{"formula": "TiHf2NbC4", "sg": "C2/m", "xc": "PET-MAD-S 1.6 (machine-learned potential)", "remark": "without LO-TO splitting", "highest optical phonon frequency at Γ [cm-1]": 702}
{"formula": "MgPbO2", "sg": "P4/nmm", "xc": "PBE", "cell parameter a [angstrom]": 3.212, "c lattice constant [angstrom]": 11.98, "calculated density [g cm⁻³]": 7.079, "average distance from each atom to its closest neighbor [angstrom]": 2.193, "separation of the closest pair of atoms [angstrom]": 2.049}
{"formula": "MgCdCl4", "sg": "C2/m", "xc": "HSE06@PBE", "computed minimum direct band gap [eV]": 5.450}
{"formula": "W2Mo3Si3", "sg": "Ibam", "case": "Bi substituting for Si (next to 4 Mo, 2 Si and 4 W), 16.7% Bi", "xc": "r2SCAN", "cell parameter a [angstrom]": 9.841, "unit-cell parameter b [angstrom]": 9.783, "c lattice constant [angstrom]": 5.036, "mean dopant-site bond length (CN = 10) [angstrom]": 2.719, "lattice volume change on a per-atom basis [%]": 6.516}
{"formula": "Bi2Sb2SeTe5", "sg": "Pm", "case": "sheet, 1 ML", "xc": "LDA", "E_form [eV per atom]": -0.11}
{"formula": "Mg4CdO5", "sg": "R-3m", "xc": "PBE", "cell parameter a [angstrom]": 3.069, "c lattice constant [angstrom]": 38.19, "calculated density [g cm⁻³]": 4.631, "average distance from each atom to its closest neighbor [angstrom]": 2.157, "mean separation ⟨d⟩ between cadmium and its 6 closest neighbors [angstrom]": 2.353}
{"formula": "NbAsBr", "sg": "Cm", "xc": "MACE-MPA-0 (machine-learned potential)", "remark": "doubtful: it relaxed to a cell whose proportions differ from the given one's by over 8%", "shear modulus (VRH average) [GPa]": 17.56, "Young's modulus (Voigt–Reuss–Hill average) [GPa]": 45.02, "highest phonon frequency at q = 0 for the cell used in the calculation [cm-1]": 195.2}
{"formula": "YTi2S4I", "sg": "P4/mmm", "xc": "MACE-MPA-0 (machine-learned potential)", "remark": "doubtful: it relaxed to a cell whose proportions differ from the given one's by over 8%", "second-order elastic constant C44 [GPa]": 6.70}
{"formula": "CdZnS2", "sg": "P3m1", "case": "neutral Cd-on-Zn antisite (site 2 of 2), relative to the pure elements, supercell of 32 atoms", "xc": "PW91", "remark": "doubtful: it includes the strain energy of another functional's geometry", "ΔEf [eV]": 0.49}
{"formula": "CaNi2Ge2", "sg": "I4/mmm", "case": "(100) surface, slab thickness = 6.1 Å", "xc": "PBE", "electronic density of states near the Fermi level (within about 0.2 eV) [states/eV per atom]": 0.521}
{"formula": "In2Ga2Te3Se", "case": "sheet", "xc": "r2SCAN", "remark": "doubtful", "valence band maximum below the vacuum level [eV]": 5.55}
{"formula": "InGaNAs", "sg": "P3m1", "case": "(11-20) surface, slab thickness = 7.5 Å", "xc": "PBEsol", "average distance from each atom to its closest neighbor [angstrom]": 2.073, "film thickness (nucleus to nucleus) [angstrom]": 6.790, "separation of the closest pair of atoms [angstrom]": 1.842}
{"formula": "PdSe", "sg": "P6_3/mmc", "case": "(11-20) surface, slab thickness = 3.9 Å", "xc": "PBEsol", "remark": "doubtful: it includes the strain energy of another functional's geometry", "specific surface energy [J/m2]": 0.52}
{"formula": "Cd3Br4Cl2", "sg": "P-1", "case": "sheet, 1 ML", "xc": "r²SCAN+D4", "remark": "doubtful", "mh* (harmonic average over directions) [m₀]": 1.441}
{"formula": "RhCuAl4", "sg": "I422", "xc": "PBE", "volume [Å³ per atom]": 15.4}
{"formula": "CaHgGeSb2", "sg": "P-6m2", "xc": "TPSS", "electronic density of states near the Fermi level (within about 0.4 eV) [states/eV per atom]": 0.517}